DFT results

| Compound | Space group | Theory | Result |
|---|---|---|---|
| MnPt8Zn2 | C2/m | r2SCAN | average volume per atom 15 Å3/atom |
| Ba2Pd5Ge4 | Cmce | r2SCAN | G-modulus 32.9 GPa; Young's modulus E 87.3 GPa; Poisson's ratio ν 0.33; D_calc 7.84 g/cm3; bulk modulus −V(∂P/∂V) 82.5 GPa; universal anisotropy index (5G_V/GR + KV/KR − 6) 0.47 |
| NaMgSnCl₆ | P3̄1c | r2SCAN+rVV10 | 300 K effective density of valence-band states NV 1.7e+21 cm⁻³; energy separation to the next valence band of the same spin 0.00 eV; energy separation between the spin-up and spin-down valence-band maxima 2.21 eV |
| NbRh₂Al₃ | P4/mmm | r2SCAN | K0 187 GPa |